[SevenNet-0 (machine-learned potential)] Hf3Ru4Zn (R-3m), +2% biaxial strain in the (0001) plane: energy relative to the unstrained cell = 7.189 meV/atom, mean in-plane stress, positive in tension = 3.685 GPa